DFT results

Compound & Symmetry & System & Theory & Remark & Result \\
\hline
rhombohedral ordered CdS$_{0.6}$Se$_{0.2}$Te$_{0.2}$ & R3m & (11$\bar{2}$0) surface plane, 8.5 Å thin film & GGA-PBEsol & - & ionization potential 5.66 eV \\
trigonal ordered In$_{0.5}$Ga$_{0.5}$As & P3m1 & - & LAK & doubtful: it includes the strain energy of another functional's geometry & formation energy per atom -0.41 eV/atom \\
trigonal silicon ditelluride & P$\bar{3}$m1 & atomically thin sheet, thickness of 3 layers & PBE+D3(BJ) & - & work function 4.73 eV \\
rock-salt AgBr & Fm-3m & neutral Ag interstitial, 32-atom cell, Ag-rich & r²SCAN & - & defect formation energy 1.91 eV \\
monoclinic In$_{2}$Ga$_{3}$AlP$_{6}$ & Pm & - & GGA-PBE & - & formation energy per atom -0.37 eV/atom \\
triclinic Cd$_{12}$S$_{10}$TeSe & P1 & - & BLYP+D3 & - & direction-averaged hole mass m$_{h}$ (harmonic mean) 0.350 mₑ; E$_{mix}$ (ref. Cd$_{6}$S$_{5}$Se and Cd$_{6}$S$_{5}$Te, both Cm) -0.064 meV/atom \\
pyrite-type palladium diselenide & - & arsenic incorporated on the selenium sublattice (As$_\text{Se}$), substituted fraction x = 1/16 & GGA-PBEsol & - & mean density of states in a window of roughly ±0.4 eV centred on E$_{F}$ 0.551 states/eV per atom \\
4H-carborundum & P6$_{3}$mc & (10$\bar{1}$0) surface plane, 10.7 Å film with H-terminated surfaces & SCAN & - & ionization potential 5.17 eV \\
MgZnSn2O6 & R3 & - & GGA-PBE & doubtful & direction-averaged hole mass m$_{h}$ (harmonic mean) 2.270 mₑ \\
TaSi3C4 & P3m1 & neutral Ta vacancy, 32-atom cell & GGA-PBE & doubtful & mean density of states in a window of roughly ±0.4 eV centred on E$_{F}$ 0.165 states/eV per atom \\
rhombohedral ordered GaSe$_{0.5}$S$_{0.5}$ & R3m & - & r2SCAN+D3(BJ) & doubtful: it includes the strain energy of another functional's geometry & formation energy per atom -0.73 eV/atom \\
ZnSiAsSb & - & film, in (11$\bar{2}$0) orientation,, thickness ≈ 8 Å, indices referred to the ordered cell, P substituted for the outermost As & HSE06+D3(BJ) & - & E$_{vac}$ − E$_{CBM}$ 4.43 eV \\
trigonal ordered Zn$_{0.5}$Mg$_{0.5}$Se$_{0.5}$Te$_{0.5}$ & P3m1 & neutral missing tellurium atom (V$_\text{Te}$), supercell size: 36 atoms & PBE+D3 & - & calculated largest energy gap near the Fermi level 0.457 eV; calculated E$_{LUMO}$ − E$_{HOMO}$ 0.457 eV \\
B6N3AsP2 & Cm & - & optB88-vdW & doubtful: it includes the strain energy of another functional's geometry & E$_{mix}$ (ref. B$_{2}$NP and B$_{2}$NAs, both Cm) -6.112 meV/atom \\
MgCd2Cl6 & P-31m & sheet, 2 layers & r2SCAN+D3(BJ) & - & electron effective mass m* 0.44 mₑ \\
TaSnSe4 & P-3m1 & Nb substituting for Ta, 1 in 4 & r2SCAN+rVV10 & - & mean density of states in a window of roughly ±0.4 eV centred on E$_{F}$ 0.313 states/eV per atom \\